First-principles data

surface-bound SiF$_2$ on (10$\bar{1}$1)-oriented hexagonal MoSi$_2$ with silicon termination
functional: optB88-vdW//rev-vdW-DF2
remark: the same calculation in rev-vdW-DF2 missed its lab check on binding energies
harmonic free energy of adsorption at 10 Pa and 200 °C: -0.81 eV
harmonic free energy of adsorption at 10 Pa and 300 °C: -0.55 eV
harmonic free energy of adsorption at 10 Pa and 400 °C: -0.30 eV

amorphous Al$_2$O$_3$ with 7.2 OH/nm², reaction O-H* + Ru(tmm)(CO)3 → O-Ru(CO)3(tmm·H)* (Ru(tmm)(CO)3 = tricarbonyl(trimethylenemethane)ruthenium) at a full inhibitor layer of ethanol (bound by EtOH + OH* → C2H5O* + H2O; 5.4 per nm²), 1.11 nm² cell
functional: optB88-vdW//r2SCAN+rVV10
remark: not checked against measurements; from a constrained structure, not a true saddle; one patch of a glass that a learned potential made; the slab has a lower form
TS energy relative to separated reactants: 3.97 eV
energy barrier with respect to the adsorbed state: 4.72 eV
ΔE$_{TS}$, inhibited minus uninhibited surface, each at its best site: 3.58 eV

CoCp2 adsorbed on Si(100)-(2×1), with one OH and one H on each dimer, and every OH on the same side of the row, coverage 0.85 per nm², intact
functional: r2SCAN+rVV10 in VASP
remark: not checked against measurements; the gap nearly closes, so it's sensitive to the cell and method
E$_{ad}$ (negative values indicate attraction to the surface): -0.66 eV

4H-polytype SiC(11$\bar{2}$0) otherwise covered by H, reaction SiH2Cl2(g) → SiH2Cl* + Cl* (dissociative adsorption; SiH2Cl goes to the C atom and Cl to the Si atom) at two bonded surface atoms (bare Si and bare C), 1.07 nm² cell
functional: r2SCAN+rVV10
remark: this method missed its lab check on barriers; no saddle was found; the barrier from the intact adsorbed state is unknown
activation barrier relative to the start of the reaction pathway: 0.00 eV

Al(acac)(CH3) adsorbed on Al-terminated θ-CuAl2(001) precovered with 10.9 O per nm², 1.46 nm² cell, acac: acetylacetonate
functional: rev-vdW-DF2
remark: the surface itself rearranges; the layer rearranges into a lower form than its reference; the layer has a lower arrangement that the search missed; may include a further rebuilding of the surface
aluminum–carbon bond length in the adsorbate: 1.94 angstrom
longest C-C bond length in the adsorbate: 1.50 angstrom
aluminum–oxygen bond length in the adsorbate: 1.82 angstrom
carbon–oxygen bond length in the adsorbate: 1.30 angstrom

H$_2$O adsorbed on the Co/Si-terminated CoSi$_2$(110) surface
functional: optB88-vdW//rev-vdW-DF2
remark: the same calculation in rev-vdW-DF2 missed its lab check on binding energies
harmonic free energy of adsorption at 10 Pa and 200 °C: 0.52 eV
harmonic free energy of adsorption at 10 Pa and 300 °C: 0.73 eV
harmonic free energy of adsorption at 10 Pa and 400 °C: 0.93 eV

single PtS$_2$ sheet placed on a single polar sheet of CuInP$_2$S$_6$, √3×√3 on 1×1 cells, rotated by 30°, the polar layer strained to fit, the polar layer's dipole towards PtS2, which lies on its side with the Cu
functional: r2SCAN+rVV10
remark: not checked against measurements
CBM offset ΔE$_{CBM}$ of PtS$_2$ referenced to the polar layer: -0.692 eV
conduction band minimum of PtS$_2$ relative to the vacuum level below the polar layer: -5.045 eV

pristine ($\bar{1}$11) facet of m-ZrO$_2$, surface Zr atom (bonded to 6 O, and to N of the adsorbate; 0.8 Å below the adsorbate-free surface's top heavy atom) beside intact adsorbed SiMe2(NMe2)2, coverage 0.75 per nm²
functional: PBEsol ΔSCF on r2SCAN+rVV10 geometries
remark: its lab check passed, but had no case like this; less sure for a transition metal in a compound
zirconium 3d5/2 core-electron binding energy shift (ΔCEBE) from the same level in the substrate: -0.15 eV

amorphous In$_2$O$_3$ (a-In$_2$O$_3$), O atom (of a hydroxyl; neighbours In at 2.27 Å (which has 4 O), In at 2.32 Å (5 O), In at 2.34 Å (5 O); H at 0.993 Å; 0.99 Å from the defect) at interstitial H (charge -1; as a hydroxyl; nearest metals In at 2.6 Å, In at 2.7 Å, In at 2.8 Å, In at 2.8 Å and In at 3.1 Å)
functional: r2SCAN ΔSCF
remark: a learned potential made the glass; it may ionize in a larger cell; metals trap two of the electrons, and in HSE06 such forms are almost never as stable as charge +1; includes a lasting rearrangement of the glass; without the cell's charged background, about 0.2 eV higher per unit of positive charge
core-electron binding energy shift ΔCEBE of O 1s from the O mean in the defect-free film: 1.33 eV

near-interfacial V_O in Si$_{0.75}$Ge$_{0.25}$(001)/SiO$_2$/HfO$_2$ (Si$_{0.75}$Ge$_{0.25}$ pseudomorphic to Si), 0.3 Å into the Si0.75Ge0.25 from interface 1, the upper (001) face of Si0.75Ge0.25 against SiO2, total charge 0, reaction: Si-Si + NH3 → Si-NH2 + H-Si
functional: DFT (r2SCAN)
remark: one path at one site in one model; not checked against measurements
initial-state energy on the reaction path, measured from the bare neutral site and isolated NH$_3$: -1.87 eV
E$_{TS}$ relative to neutral site + NH$_3$(g): 1.88 eV
final-state energy, E$_{FS}$, with the bare neutral site and NH$_3$ in the gas phase as the energy zero: 0.53 eV

2H-AlN, $\mathrm{Si_{Al}}$, charge 0, spin 1/2, about Cs symmetry, nucleus: Al with 4 N at 1.88 to 1.91 Å, 5.22 Å from the atom with the most spin, mean of 2 alike
functional: DD-PBE0 on HSE06 geometries
remark: this charge is never the stable one
²⁷Al C$_Q$: 2.37 MHz
∫(ρ↑ − ρ↓) dV over the atom's Voronoi cell: 0.009 electrons

planar-constrained hexagonal h-AlN with 16.7% of the cations replaced by Ca and 16.7% by Zr, stress-free, one quasi-random Al32Ca8Zr8N48 cell
functional: r2SCAN+rVV10
effective CN of Al: 4.2
average bond distance of Al to its bonded neighbors: 1.972 angstrom
effective CN of Ca: 4.8
average bond distance of Ca to its bonded neighbors: 2.266 angstrom
effective CN of Zr: 4.6
average bond distance of Zr to its bonded neighbors: 2.114 angstrom